MnAl (Pm-3m), +1% biaxial strain in the (110) plane, other dimensions held by DFT-PBEsol -> N(E) within ~0.2 eV of E_F 1.051 states/eV per atom, mean magnitude of the group velocity on the Fermi surface 2.578 10⁵ m/s, spin polarisation near the Fermi level -80.54 %, largest atomic spin magnetic moment 1.841 μ_B, elastic strain energy 2.919 meV atom⁻¹, average in-plane stress (tensile positive) 3.679 GPa; vs measured: unstrained MnAl (τ, P4/mmm): ordered moment 1.94 μB (for Mn)
Pb2CdSnTe4 (Cmmm) by DFT-r2SCAN -> optical reflectivity at a wavelength of 589 nm 59.20 %, index of refraction at 589 nm 5.728, Im(ñ) at 589 nm 3.301, index of refraction at 193 nm 1.421, Im(ñ) at 193 nm 1.482
S2Sc6Se2Te5 (C2/m), at 1 GPa by HSE06+D3 -> mean atomic volume 26 Å³/atom
AsLa3OS2 (C2/m) by MACE-MPA-0+D3(BJ) (machine-learned potential) (remark: without LO-TO splitting) -> highest phonon wavenumber at q = 0 (without LO–TO splitting) 377 cm⁻¹
W2Sn3S2Se8 (P3m1) by rev-vdW-DF2 -> formation energy per atom -0.3 eV per atom
CoIr9Ru2 (P4/mmm), +2.4% biaxial strain in the (001) plane by PBEsol+DMFT -> largest long-lived d-shell local moment in the paramagnetic state 0.480 μ_B, max. instantaneous d moment 1.575 μ_B, mass enhancement m*/m 1.167
HgRb2Se2 (C2/m) by DFT-r2SCAN -> formation energy per atom -1.0 eV per atom
Si2Te3 (P-31m), +0.75% shear strain between [1-100] and [11-20] by DFT-HSE06 -> N(E) within ~0.2 eV of E_F 0.315 states/eV per atom
Ga5Ni2Pt2Ru (P4mm), at 2 GPa by DFT-r2SCAN -> mean atomic volume 13 Å³/atom
CdN2Zr (I4_1/amd) by BEEF-vdW -> conduction-band effective mass 0.20 m₀
Pt5Rh3 (I-4m2) by DFT-r2SCAN -> mean atomic volume 15 Å³/atom
CaCu3O4 (Cmmm), -1.5% uniaxial strain along [010] by r2SCAN+D3(BJ) -> net magnetic moment μ 0.1 Bohr magnetons per atom